Simulation summary

free-standing (001) slab of polar orthorhombic (Pca21) Hf0.5Zr0.5O2 with 6 cation layers, each surface takes up 1 HF per 26 Å² cell, polar direction c, Hf and Zr ordered in alternate layers, face polarities refer to the film as cut | r²SCAN on r²SCAN+rVV10 geometries (remark: not checked against measurements; the film left that phase as it relaxed, and what it became depends on the search) | surface excess energy per unit area relative to the parent crystal and gaseous HF at 0 K, averaged over both sides 0.036 J m-2 | E_form from bulk monoclinic P21/c and free molecular HF at 0 K 65.3 meV per cation